Simulation summary

1. monoclinic Na3Ca2TcO6 (C2/m): r2SCAN electron occupation of the 4d subshell per technetium atom 4.6, Tc 4d-band center vs. VBM (occupied states) -4.21 eV, electron occupation of the 2p subshell per oxygen atom 5.2, O 2p-band center vs. VBM (occupied states) -3.13 eV
2. monoclinic Ba3Zn8Ga3 (C2/m): r2SCAN electron occupation of the 5p subshell per barium atom 6.0, Ba 5p-band center vs. EF (occupied states) -13.86 eV, electron occupation of the 3d subshell per zinc atom 10, Zn 3d-band center vs. EF (occupied states) -7.54 eV, electron occupation of the 4s subshell per gallium atom 1.6, Ga 4s-band center vs. EF (occupied states) -5.83 eV